Formula & Space group & Case & Theory & Remark & Net spin on the atom (in its Voronoi cell) [electrons] \\
\hline
diamond cubic Si & Fd$\bar{3}$m, #227 & complex formed by a substitutional gold dopant and a substitutional germanium dopant, charge 0, spin 3/2, about C3v symmetry, nucleus: Si with 3 Si at 2.34 Å and 1 Au at 2.42 Å, 2.42 Å from the atom with the most spin, mean of 3 alike & r2SCAN on HSE06 geometries & the ground state is unsure & 0.286 \\
monoclinic ZrO2 & P21/c & La on Zr's site next to Ta on Zr's site, charge -1, spin 1/2, about C1 symmetry, nucleus: La with 7 O at 2.27 to 2.46 Å, part of the defect, 3.38 Å from the atom with the most spin & r2SCAN on HSE06 geometries & - & 0.003 \\
β-Si$_3$N$_4$ & - & complex formed by a substitutional phosphorus impurity at the silicon site and a substitutional titanium impurity at the silicon site, charge -2, spin 1/2, about C1 symmetry, nucleus: Si with 4 N at 1.68 to 1.75 Å, 3.1 Å from the atom with the most spin, the higher in isotropic coupling's size of 2 such & DD-PBE0 on HSE06 geometries & - & 0.006 \\
bixbyite Y$_2$O$_3$ & - & substitutional chlorine impurity at the oxygen site, charge -1, spin 1, about C1 symmetry, nucleus: Y with 5 O at 2.18 to 2.45 Å and 1 Cl at 2.66 Å, with the most spin & r2SCAN on HSE06 geometries & - & 0.267 \\